Sb3GaSe4Te2 [Cm] / DFT (LDA) (remark: doubtful: the gap is so narrow that the bands may be crossed or inverted) / calculated smallest direct gap: 0.446 eV
IrO2 (iridium oxide) [P4_2/mnm], Ta_Ir defect, on 1 of 8 sublattice sites / DFT-PBEsol / substitution energy: -5.75 eV
ordered W0.5Mo0.5S1.5Se0.5 [P3m1], molybdenum-site vanadium, on 1 of 4 sublattice sites / PBE+D3(BJ) / lattice constant a: 3.189 Å / lattice constant c: 12.08 Å / mean distance from the doped site to its 6 nearest neighbours: 2.353 Å / change in volume per atom: -1.081 %
Pb2HfBa3O9 [P4/mmm], V_Pb[0] defect, 30-atom supercell, elemental reference states / DFT-PBE / formation energy: 7.51 eV
ordered Ga0.5Al0.5N(11-20) surface [P3m1], film 4.8 angstroms in thickness / DFT (LDA) / electron affinity: 4.15 eV
ordered ZnS0.5Se0.5(010) surface [Cm], film 7.8 angstroms in thickness / DFT-PBE / electron affinity: 3.15 eV
GeHfSiO6 [P2] / DFT-PBEsol / calculated band gap: 4.29 eV
Al2SrSi2(10-11) surface [P-3m1], film 9.8 angstroms in thickness / PBE+D3 (remark: doubtful: it includes the strain energy of another functional's geometry) / surface energy: 1.11 J/m²
WTaS4 [Cm], 2D form, 1L nanosheet / vdW-DF-cx / ionization energy: 5.88 eV
Al4HfZrC5 [R3m], N substituting for C (site 4 of 5), 1 in 15 / DFT-PBEsol / density of states within about 0.4 eV of the Fermi level: 0.108 states/eV per atom
ordered Cd0.5Hg0.5Te [P-4m2] / MACE-MPA-0 (machine-learned potential) / highest zone-centre vibration of the computed cell: 128.1 cm⁻¹ / energy of mixing from CdTe and HgTe in the F-43m structure: 1.622 meV/atom
Na3Li3Sb2 [P3m1], (11-20) surface, 10.1 Å film / PBE+D3 / ionization energy: 3.36 eV
Pb4Sn2SeSTe4 [Cm] / DFT-r2SCAN / volume: 32.3 Å³ per atom
Nb2SC MAX phase [P63/mmc], (11-20) surface, 4.9 Å film / DFT-r2SCAN / work function: 3.84 eV
ZnLi6O4 [P4_2/nmc], Zn_Li[0] defect (site 2 of 2), supercell of 44 atoms / DFT-PBE / mean outward shift of the defect site's first shell of neighbours: 0.087 Å / largest shift of a host atom: 0.188 Å
ScFe2 [Fd-3m], Zr substituting for Sc, 1 in 8 / DFT-PBE / substitution energy: -0.15 eV
SnIn3Au2(10-11) surface [R-3m], film 4.0 angstroms in thickness / DFT-r2SCAN / work function: 4.16 eV
ordered Si0.5Ge0.5 [P3m1], V_Si[0] defect (site 1 of 3), +1.5% biaxial strain in the (0001) plane (cubic {111}), 24-atom supercell, Ge-rich conditions / DFT-PBE (remark: doubtful: it includes the strain energy of another functional's geometry) / formation energy: 2.19 eV
ordered Hg0.5Zn0.5F2 [Cmmm] / DFT (LDA) / lattice constant a: 6.975 Å / lattice constant b: 7.067 Å / lattice constant c: 3.267 Å / density: 7.052 g/cm³ / mean distance to the nearest neighbour: 2.030 Å / shortest distance between two atoms: 1.943 Å
ordered Zr0.5Ti0.5N [P-6m2], V_Ti[0] defect, 36-atom supercell, elemental reference states / DFT-PBEsol / formation energy: 5.11 eV
ordered Ge0.375Si0.625 [Amm2], V_Si[0] defect (next to 2 Ge and 2 Si), 32-atom simulation cell, Ge-rich chemical potentials / DFT-PBEsol (remark: doubtful) / formation energy: 3.02 eV
inverse spinel Mg2SnO4 [Imma], Ga substituting for Sn, 1 in 4 / DFT-PBE / lattice constant a: 6.033 Å / lattice constant b: 6.247 Å / lattice constant c: 8.711 Å / mean distance from the doped site to its 6 nearest neighbours: 2.046 Å / change in volume per atom: -1.904 %
VPBr [P3m1], 2D form, 3-layer stack / optB88-vdW / magnetic moment: 0.33 μB per atom
polar orthorhombic zirconia(100) surface, film 10.6 angstroms in thickness / rigid-ion Morse (force field) / surface energy: 2.06 J/m²; vs experimental value: ZrO2 (amorphous): mean surface energy = 0.7 J/m² (surface enthalpy, derived from experimental data)